Calculated properties

With r²SCAN+rVV10, we obtain for an individual Zn atom on the (211) surface of Mo (remark: the slab's magnetism may be an artefact) a d_min(adatom–Mo) at the lowest-energy adsorption site of 2.58 Å, a height above the topmost atom of the clean surface at the most stable adsorption site of 1.25 Å, a Bader charge in the most favourable adsorption site of -0.19 e and an abs(ms) of the adatom from Hirshfeld partitioning, lowest-energy adsorption site of 0.02 μ_B.